Calculated properties

[transition-state theory on rev-vdW-DF2//r2SCAN+rVV10] amorphous MoO3 with 4.1 OH per nm² (a model of molybdenum's native oxide), reaction [C4H9S]* + MoCl5 → Cl* + [C4H9S]MoCl4 at a full inhibitor layer of butanethiol (bound by BuSH + OH* → C4H9S* + H2O; 4.1 per nm²), less one molecule per cell,, 1.46 nm² cell, gas at 10 Pa (remark: not checked against measurements; one patch of a glass that a learned potential made; with estimated vibrations): log10 of the rate constant of the reaction from the adsorbed state in s⁻¹ (400 °C) = 7.7
[transition-state theory on ωB97M-V//r2SCAN+rVV10] amorphous Al₂O₃ surface with an OH density of 7.2 nm⁻², reaction Ru(tmm)(CO)3 → Ru(tmm)(CO)2* + CO (Ru(tmm)(CO)3 = tricarbonyl(trimethylenemethane)ruthenium) at a full inhibitor layer of butylphosphonic acid (bound by BuPO3H2 + OH* → PC4H10O3* + H2O; 5.4 per nm²), lateral cell area 1.11 nm², under 10 Pa of gas (remark: not checked against measurements; a structure isn't fully relaxed; a surface atom is drawn up, over an unknown barrier; from a constrained structure, not a true saddle; one patch of a glass that a learned potential made; the reference layer relaxed to a lower form; the slab has a lower form; with estimated vibrations): log10 of the rate constant of the reaction from the adsorbed state in s⁻¹ (250 °C) = -135.1
[transition-state theory on optB88-vdW//r2SCAN+rVV10] clean Ru(0001), reaction HfCl4 → HfCl3* + Cl* at a full inhibitor layer of ethanethiol (bound by EtSH → C2H5S* + ½ H2; 6.3 per nm²), lateral cell area 1.57 nm², under 10 Pa of gas (remark: not checked against measurements; a higher saddle may lie on the way; from a constrained structure, not a true saddle; the inhibitors move aside, over an unknown barrier; with estimated vibrations): log10 of the rate constant of the reaction from the adsorbed state in s⁻¹ (250 °C) = -18.3
[transition-state theory on rev-vdW-DF2//r2SCAN+rVV10] amorphous SiO2 with 4.1 OH per nm², reaction O-[C3H9Si]* + Hf(OiPr)4 → O-Hf(OiPr)3* + [C3H9Si]OiPr (Hf(OiPr)4 = tetraisopropoxohafnium) at a full inhibitor layer of (dimethylamino)trimethylsilane (bound by SiMe3(NMe2) + H* → SiC3H9* + C2H7N; 2.8 per nm²), 1.45 nm² cell, gas at 10 Pa (remark: not checked against measurements; an unconfirmed saddle; one patch of a glass that a learned potential made; the slab has a lower form; with estimated vibrations): log10 of the rate constant of the reaction from the adsorbed state in s⁻¹ (250 °C) = -12.4
[transition-state theory on optB88-vdW//r2SCAN+rVV10] clean Mo(110), reaction aniline → C6H6N* + H* (by C-H scission), lateral cell area 1.12 nm², under 10 Pa of gas (remark: r2SCAN+rVV10 missed its lab check on sticking probabilities; with estimated vibrations): log10 of the rate constant of the reaction from the adsorbed state in s⁻¹ (250 °C) = 6.0
[transition-state theory on ωB97M-V//r2SCAN+rVV10] a-Si₃N₄ with an areal density of 4.3 per nm² for NH₂ and 4.3 per nm² for NH, reaction N-H* + AlMe2(OiPr) → N-AlMe(OiPr)* + CH4 (AlMe2(OiPr) = isopropoxodimethylaluminium), lateral cell area 1.16 nm², under 10 Pa of gas (remark: r2SCAN+rVV10 missed its lab check on sticking probabilities; its edge-sharing tetrahedra may be unusually reactive; one patch of a glass that a learned potential made; the slab has a lower form; with estimated vibrations): log10 of the rate constant of the reaction from the adsorbed state in s⁻¹ (250 °C) = -1.0
[transition-state theory on rev-vdW-DF2//r2SCAN+rVV10] amorphous TiO₂ surface with an OH density of 4.1 nm⁻², reaction O-[C6H11]* + Hf(NMe2)4 → O-Hf(NMe2)3* + [C6H11]NMe2 (Hf(NMe2)4 = tetrakis(dimethylamido)hafnium) at a full inhibitor layer of 3-hexyne (bound by hexyne + H* → C6H11*; 2.7 per nm²), less one molecule per cell,, lateral cell area 1.46 nm², under 10 Pa of gas (remark: not checked against measurements; one patch of a glass that a learned potential made; with estimated vibrations): log10 of the rate constant of the reaction from the adsorbed state in s⁻¹ (250 °C) = 4.0
[transition-state theory on rev-vdW-DF2//r2SCAN+rVV10] amorphous HfO₂ surface with an OH density of 6.7 nm⁻², reaction O-H* + HfI4 → O-HfI3* + HI at a full inhibitor layer of (dimethylamino)trimethylsilane (bound by SiMe3(NMe2) + H* → SiC3H9* + C2H7N; 2.5 per nm²), lateral cell area 1.19 nm², under 10 Pa of gas (remark: not checked against measurements; one patch of a glass that a learned potential made; with estimated vibrations): log10 of the rate constant of the reaction from the adsorbed state in s⁻¹ (250 °C) = -0.2
[transition-state theory on optB88-vdW//r2SCAN+rVV10] clean Cu(111), reaction CoCp2 → C10H9Co* + H* (by C-H scission; CoCp2 = bis(cyclopentadienyl)cobalt) at a full inhibitor layer of aniline (bound by aniline → C6H6N* + ½ H2; 5.4 per nm²), lateral cell area 1.48 nm², under 10 Pa of gas (remark: not checked against measurements; a structure isn't fully relaxed; a surface atom is drawn up, over an unknown barrier; from a constrained structure, not a true saddle; with estimated vibrations): log10 of the rate constant of the reaction from the adsorbed state in s⁻¹ (250 °C) = -14.2
[transition-state theory on rev-vdW-DF2//r2SCAN+rVV10] pristine C54-TiSi₂(001), reaction MoCp2H2 → MoH2(C5H5)* + C5H5* (MoCp2H2 = bis(cyclopentadienyl)dihydridomolybdenum), lateral cell area 1.57 nm², under 10 Pa of gas (remark: this method missed its lab check on sticking probabilities; a higher saddle may lie on the way; other bonds change too; the adsorbed molecule has a nearly broken bond; the slab has a lower form; with estimated vibrations): log10 of the rate constant of the reaction from the adsorbed state in s⁻¹ (250 °C) = 3.7
[transition-state theory on ωB97M-V//r2SCAN+rVV10] AlN(0001) with 0.75 ML NH₂ and 0.25 ML NH₃ on the surface Al atoms, after the reaction N-H* + MoO₂Cl₂ → N-MoO₂Cl* + HCl, reaction MoO2Cl* + H2 → MoHOCl(OH)*, lateral cell area 1.00 nm², under 10 Pa of gas (remark: not checked against measurements; the polar slab has an unscreened field; the precursor's own reaction is doubtful; the reference surface relaxed to a lower form; with estimated vibrations): log10 of the rate constant of the reaction from the adsorbed state in s⁻¹ (250 °C) = -7.2
[transition-state theory on rev-vdW-DF2//r2SCAN+rVV10] clean TiN(100) surface, reaction BuCCH → C6H10* (in which its C bonds to the surface's N; BuCCH = 1-hexyne), lateral cell area 1.16 nm², under 10 Pa of gas (remark: this method missed its lab check on sticking probabilities; with estimated vibrations): log10 of the rate constant of the reaction from the adsorbed state in s⁻¹ (250 °C) = 6.3